monoclinic Pt2ThSe4 [C2/m] | Meep, on r2SCAN+rVV10 with the gap of HSE06 | ER of the wire-grid polarizer (WGP) at 248 nm: 35.4 dB | wire-grid transmittance T at λ = 248 nm: 44 %
hexagonal Zr10Al9C16 [P6_3/mmc] | Meep, on r2SCAN | ER of the wire-grid polarizer (WGP) at 248 nm: 49.9 dB
trigonal La3BiTe2 [P-3m1], gap: HSE06, wavelength: 248, period: 100, width: 30, height: 150 | Meep, on r2SCAN | ER of the wire-grid polarizer (WGP) at 248 nm: 35.3 dB | wire-grid transmittance T at λ = 248 nm: 44 %
LiGaTe2 [P3m1] | Meep, on r2SCAN+rVV10 with the gap of HSE06 | ER of the wire-grid polarizer (WGP) at 248 nm: 30.9 dB | wire-grid transmittance T at λ = 248 nm: 45 %
Y2C electride [R-3m] | Meep, on r2SCAN+D4 | ER of the wire-grid polarizer (WGP) at 248 nm: 19.3 dB | wire-grid transmittance T at λ = 248 nm: 45 %
SnTaS2 [P-6m2], gap: HSE06, wavelength: 248, period: 100, width: 30, height: 120 | Meep, on r2SCAN | ER of the wire-grid polarizer (WGP) at 248 nm: 38.7 dB | wire-grid transmittance T at λ = 248 nm: 48 %
rhombohedral AuSiP [R3m] | Meep, on r2SCAN with the gap of HSE06 | ER of the wire-grid polarizer (WGP) at 248 nm: 39.3 dB | wire-grid transmittance T at λ = 248 nm: 42 %
tetragonal ThIr2CdBi2 [P-4m2] | Meep, on r2SCAN+rVV10 | ER of the wire-grid polarizer (WGP) at 248 nm: 35.0 dB | wire-grid transmittance T at λ = 248 nm: 45 %
cubic Sc3ZrAu4 [Im-3m] | Meep, on r2SCAN | ER of the wire-grid polarizer (WGP) at 248 nm: 48.1 dB | wire-grid transmittance T at λ = 248 nm: 42 %
monoclinic Ti4SnV2O15 [C2/c] | Meep, on r2SCAN+U with the gap of HSE06 | ER of the wire-grid polarizer (WGP) at 248 nm: 43.9 dB | wire-grid transmittance T at λ = 248 nm: 40 %
tetragonal Re5Al3 [P4/mmm] | Meep, on r2SCAN | ER of the wire-grid polarizer (WGP) at 248 nm: 33.4 dB | wire-grid transmittance T at λ = 248 nm: 48 %
orthorhombic Hg2ZnTe3 [Imm2] | Meep, on r2SCAN with the gap of HSE06 | ER of the wire-grid polarizer (WGP) at 248 nm: 40.0 dB | wire-grid transmittance T at λ = 248 nm: 43 %
rhombohedral Bi4Te3S3 [R3m] | Meep, on r2SCAN+rVV10 with the gap of HSE06 | ER of the wire-grid polarizer (WGP) at 248 nm: 20.2 dB | wire-grid transmittance T at λ = 248 nm: 54 %
Co17Al15 [P4/mmm] | Meep, on r2SCAN | ER of the wire-grid polarizer (WGP) at 248 nm: 59.7 dB | wire-grid transmittance T at λ = 248 nm: 41 %
LiYS2 [R-3m] | Meep, on r2SCAN with the gap of HSE06 | ER of the wire-grid polarizer (WGP) at 248 nm: 28.9 dB | wire-grid transmittance T at λ = 248 nm: 46 %
Ba2BiAlS5 [Pnma], gap: own, wavelength: 248, period: 100, width: 30, height: 150 | Meep, on r2SCAN | ER of the wire-grid polarizer (WGP) at 248 nm: 30.8 dB | wire-grid transmittance T at λ = 248 nm: 46 %
rhombohedral NiPtO3 [R3c] | Meep, on r2SCAN+U with the gap of HSE06 | ER of the wire-grid polarizer (WGP) at 248 nm: 40.2 dB | wire-grid transmittance T at λ = 248 nm: 43 %
tetragonal La3RuN5 [I4/mcm] | Meep, on r2SCAN+rVV10 | ER of the wire-grid polarizer (WGP) at 248 nm: 39.3 dB | wire-grid transmittance T at λ = 248 nm: 43 %
defect chalcopyrite ZnIn2Se4 | Meep, on r2SCAN+rVV10 with the gap of HSE06 | ER of the wire-grid polarizer (WGP) at 248 nm: 34.8 dB | wire-grid transmittance T at λ = 248 nm: 40 %
Cu8Co7AlO16 [R-3m] | Meep, on r2SCAN+U with the gap of HSE06 | ER of the wire-grid polarizer (WGP) at 248 nm: 48.3 dB | wire-grid transmittance T at λ = 248 nm: 40 %
rhombohedral MoO3 [R-3c], gap: HSE06, wavelength: 248, period: 100, width: 30, height: 150 | an index that was given by hand (remark: with an index that was given by hand) | ER of the wire-grid polarizer (WGP) at 248 nm: 42.0 dB | wire-grid transmittance T at λ = 248 nm: 42 % | film refractive index at 248 nm: 2.69 | imaginary part of the film's refractive index at 248 nm: 1.90
orthorhombic Al3Te5 [Pmma], gap: own, wavelength: 248, period: 100, width: 30, height: 150 | Meep, on r2SCAN | ER of the wire-grid polarizer (WGP) at 248 nm: 39.7 dB | wire-grid transmittance T at λ = 248 nm: 42 %
orthorhombic SnIBr [Pnma] | Meep, on r2SCAN with the gap of HSE06 | ER of the wire-grid polarizer (WGP) at 248 nm: 38.5 dB | wire-grid transmittance T at λ = 248 nm: 42 %
GeI2 [R-3m], gap: HSE06, wavelength: 248, period: 100, width: 30, height: 150 | Meep, on r2SCAN with the gap of HSE06 | ER of the wire-grid polarizer (WGP) at 248 nm: 34.4 dB | wire-grid transmittance T at λ = 248 nm: 50 %
SnICl [P3m1] | Meep, on r2SCAN with the gap of HSE06 | ER of the wire-grid polarizer (WGP) at 248 nm: 42.3 dB | wire-grid transmittance T at λ = 248 nm: 39 %
orthorhombic CuPdO2 [Pmmm] | Meep, on r2SCAN | ER of the wire-grid polarizer (WGP) at 248 nm: 20.9 dB | wire-grid transmittance T at λ = 248 nm: 51 %
Han purple (BaCuSi2O6) [I4/mmm] | Meep, on r2SCAN+U with the gap of HSE06 | ER of the wire-grid polarizer (WGP) at 248 nm: 2.7 dB | wire-grid transmittance T at λ = 248 nm: 85 %
monoclinic Li2Ag4Te3 [P2_1/c] | Meep, on r2SCAN+D4 with the gap of HSE06 | ER of the wire-grid polarizer (WGP) at 248 nm: 30.5 dB | wire-grid transmittance T at λ = 248 nm: 45 %
trigonal Bi3Rh3O11 [P-3m1] | Meep, on r2SCAN | ER of the wire-grid polarizer (WGP) at 248 nm: 40.6 dB | wire-grid transmittance T at λ = 248 nm: 42 %
Ba2SrOs3Ir3B6 [I-4m2] | Meep, on r2SCAN | ER of the wire-grid polarizer (WGP) at 248 nm: 55.2 dB | wire-grid transmittance T at λ = 248 nm: 41 %
triclinic Ti6TaV3O22 [P1] | Meep, on r2SCAN+U with the gap of HSE06 | ER of the wire-grid polarizer (WGP) at 248 nm: 48.9 dB | wire-grid transmittance T at λ = 248 nm: 39 %
monoclinic Cs4MgZn5Te8 [C2] | Meep, on r2SCAN with the gap of HSE06 | ER of the wire-grid polarizer (WGP) at 248 nm: 55.0 dB | wire-grid transmittance T at λ = 248 nm: 41 %